Simulation summary

MS2 predicts that Al2PAs (P-4m2) (under +5.4% shear between [100] and [001]) has a lowest zone-centre optic mode frequency (negative when imaginary) of 128.4 1/cm.
CHGNet 0.3.0 (machine-learned potential) predicts that LiFeBiNbO6 (Pm) has a lowest zone-centre optic mode frequency (negative when imaginary) of 55.88 1/cm.
LDA predicts that cubic K3Sb (Fm-3m) (on the lattice of K3Bi) has a lowest zone-centre optic mode frequency (negative when imaginary) of 57.39 1/cm.
MACE-MPA-0 (machine-learned potential) gives EuSrTi2O6 (P4/mmm) a lowest zone-centre optic mode frequency (negative when imaginary) of -28.56 1/cm.